Simulation summary

Compound, System, Functional, Remark, Result
hexagonal GaN, "Si substituting for Ga adjacent to an interstitial F atom, lowest-energy configuration for each charge state", DD-r2SCAN, not checked against measurements, "relaxation volume in charge state 0 2.2 Å3; formation energy sensitivity to equibiaxial tensile strain in the (001) plane for the defect with charge 0, ∂E_form/∂ε -40 meV/%; strain derivative of the defect formation energy for uniaxial stress along [100] (tensile strain positive), charge state 0, minimum over defect orientations -20 meV/%; highest slope of formation energy vs. tensile strain among defect orientations, uniaxial stress along [100], charge 0 -10 meV/%"
hydroxyl-terminated α-Al2O3(0001) (15.3 μ-OH/nm²), "band of the C-H stretch of CH bonded to two C (the higher in wavenumber of 2 such; one mode per cell) at the reacting site after the step O-H* + Hf(MeCp)2Me(OMe) → O-Hf(MeCp)2(OMe)* + CH4, 1.4 nm² supercell", DFT-PBEsol, "not checked against measurements; the product may have lower forms; rough, from few k-points", "absolute IR intensity A per cell (E ∥ surface, both directions summed) 2.8 km/mol"
one Ru atom on free-standing pristine monolayer 1T-PtS2, where it lands, r2SCAN+rVV10, this method missed its lab check, out-of-plane distance from the center plane of the sheet 2.35 Å
pseudomorphic Pt on Al(110), -, rev-vdW-DF2, the same calculation in r2SCAN+rVV10 missed its lab check on wetting; the first layer mixes with or tears the substrate; includes a change of the substrate itself, formation energy per atom of monolayer 1 relative to the unstrained bulk metal (negative = wetting) -2.02 eV; energy per unit area to cover the bare substrate with one monolayer taken from the bulk metal -2.80 J m⁻²
diamond cubic Si, "C–vacancy pair, charge -1, spin 1/2, about Cs symmetry, nucleus: Si with 4 Si at 2.36 Å, 3.8 Å from the atom with the most spin", DFT-HSE06, the isotropic part lacks core polarization, isotropic hyperfine interaction with the ²⁹Si nucleus -27.6 MHz; axial spin-dipolar term b of the ²⁹Si A-tensor (A∥ = a_iso + 2b) -4.76 MHz
Nb in place of one Al atom in the top plane of the Al/Ir-terminated IrAl(110) surface, -, rev-vdW-DF2, -, height h of Nb above the top atoms of the bare surface -0.02 Å; Nb offset from the lattice site 0.02 Å; d_min(Nb–Ir) 2.65 Å; d_min(Nb–Al) 2.99 Å; net charge on niobium (Bader partitioning) 1.33 e; maximum displacement of the host atoms 0.14 Å
a free-standing (001) film of 6 cation layers cut from monoclinic (P21/c) HfO2, with 1 × (O replaced by 2 Cl) on each face per 26 Å² cell, r2SCAN+rVV10, not checked against measurements; the k-mesh can miss a band edge, "electron affinity from the bulk CBM, averaged over both surfaces 3.84 eV"
clean (110) surface of tungsten, "(cyclopentadienyl)tris(dimethylamido)hafnium adsorbed, 1.13 nm² surface unit cell", transition-state theory on r2SCAN+rVV10, crowded by its periodic images; the adsorbed molecule has a nearly broken bond, Arrhenius E_a for molecular desorption at 250 °C 4.24 eV; log10(A_des / s⁻¹) for molecular desorption at 250 °C 21.7; common logarithm of k_des in s⁻¹ for the molecularly adsorbed species leaving intact at 150 °C -28.9; common logarithm of k_des in s⁻¹ for the molecularly adsorbed species leaving intact at 250 °C -19.2; common logarithm of k_des in s⁻¹ for the molecularly adsorbed species leaving intact at 350 °C -12.6; common logarithm of k_des in s⁻¹ for the molecularly adsorbed species leaving intact at 450 °C -7.9
splitting of adsorbed CN into adsorbed carbon and adsorbed N on Si-terminated Mo5Si3(110), -, optB88-vdW//rev-vdW-DF2, not checked against measurements, reaction energy with each species adsorbed separately 0.11 eV
Cl loss from TaNCl3* to give TaNCl2* and Cl* on the N-terminated (10-11) facet of epsilon-TaN, -, harmonic transition-state theory on optB88-vdW//rev-vdW-DF2, the same calculation in rev-vdW-DF2 missed its lab check on barriers, "base-10 logarithm of the forward reaction rate constant in s⁻¹ at 200 °C 12.2; base-10 logarithm of the forward reaction rate constant in s⁻¹ at 300 °C 12.2; base-10 logarithm of the forward reaction rate constant in s⁻¹ at 400 °C 12.2; log10 of the reverse rate constant in s⁻¹ at 300 °C, per site at unit coverages 6.0"
bare Mo(110), "ordered monolayer of the thiol C11H24S (R-SH → RS* + ½ H2, R = undecyl), 3.58 molecules per nm², 1 per cell", optB88-vdW on rev-vdW-DF2 geometries, not checked against measurements; noisy by about 0.05 eV, Φ_bare 4.85 eV
an isolated pair of neutral B and Na atoms, "lowest electronic state found, the interaction energy over the bare nuclei's repulsion", scalar-relativistic r2SCAN, not checked against measurements, screening function at an interatomic distance of 1.2 Å 0.0129; screening function at an interatomic distance of 1.3 Å 0.0101; screening function at an interatomic distance of 1.4 Å 0.00766; screening function at an interatomic distance of 1.5 Å 0.00554; screening function at an interatomic distance of 1.6 Å 0.00371; screening function at an interatomic distance of 1.8 Å 0.000964
two-atom system of uncharged C and Y in free space, "lowest state found, referenced to the free atoms", scalar-relativistic LDA, not checked against measurements, interaction potential at an internuclear distance of 1.5 Å -2.060 eV; interaction potential at an internuclear distance of 1.6 Å -3.448 eV
amorphous Ga2O3, "Ga atom (bonded to 4 O; 3.69 Å from the defect) at interstitial H (charge +1; as a hydroxyl; nearest metals Ga at 2.4 Å, Ga at 2.5 Å, Ga at 2.5 Å, Ga at 2.7 Å and Ga at 2.8 Å)", DFT-r2SCAN, "such values missed their lab check; a learned potential made the glass; the sign means little, as η is near 1", ⁷¹Ga quadrupolar coupling constant C_Q -9.2 MHz; electric field gradient asymmetry parameter 0.99
H3PO4-induced splitting of Sn(OH)3-OSn(OH)3 (SnO2 model cluster) at its Sn–O bond under aqueous conditions, "3 extra explicit H2O, [etchant] = 1 M, incoming ligand coordinates to the metal first", ωB97M-V/C-PCM//B3LYP-D4, "this method missed its lab check; rough, as its top isn't a saddle; the metal has fewer neighbors than in many solids, so may react far more easily than its film; the metal may hold too few waters; ωB97M-V's barriers on metals are below measured ones; forms with a further bridge, which can be much lower, were left out", "overall free-energy barrier ΔG‡ (25 °C, largest climb from the reactants or any earlier minimum) 62.5 kJ mol⁻¹; log10 of the reaction rate per bond in 1/s from the Eyring equation at 25 °C with 1 M etchant 1.8"
Co substituting for Sc at the Σ5 (210)[001] symmetric tilt grain boundary in L12 Al3Sc, segregant areal density 0.89 nm^-2, r2SCAN + Landauer transport, this method missed its lab check on pure metals' clean boundaries; may not be converged, additional specific resistance due to the solute 0.48 fΩ m²; resistance–area product (RA) 2.02 fΩ m²; mean probability of electron backscattering at the interface 53.7 %; ballistic Landauer conductance per unit area 0.2665 ×10¹⁵ S/m²